Simulation summary

DFT-r2SCAN gives H at the Σ19 (116)[1-10] symmetric tilt grain boundary in bcc Mo (one solute atom per 0.61 nm²) (remark: not checked against measurements) an E_seg^FS of an interstitial solute from bulk Mo, solute kept at its as-cleaved position (negative = bound) of -1.27 eV.